Computed values

formula	space group	theory	remark	directionally averaged hole effective mass (harmonic mean) [m0]
NaZnSb	P-6m2	DFT (r2SCAN)	-	0.468
rhombohedral KNaLiP	R3m	DFT (r2SCAN)	doubtful	0.785
monoclinic strontium gallate (SrGa2O4)	P2_1/m	DFT-PBEsol	doubtful	1.542
triclinic Lu2IClBr4	P1	rVV10	doubtful	1.118
tetragonal Ga4GeSb2Se	I-42m	DFT (r2SCAN)	-	0.070
trigonal Ba3OS2	P-3m1	OFR2	-	0.683
monoclinic CsTlK2I4	P2/m	DFT (LDA)	doubtful	1.623
hexagonal sodium hexafluorotitanate (Na2TiF6)	P-62m	TASK	doubtful	6.107